Computed values

formula	symmetry	case	method	result
Hg2Cd3S4Se	R3m	+3% biaxial strain in the (0001) plane, other dimensions held	r²SCAN	lowest zone-center optical phonon frequency (negative if imaginary) 21.80 1/cm
tetragonal Th$_{4}$N$_{4}$BrCl$_{3}$	I4mm, no. 107	-	vdW-DF-cx	average volume per atom 19 Å³/atom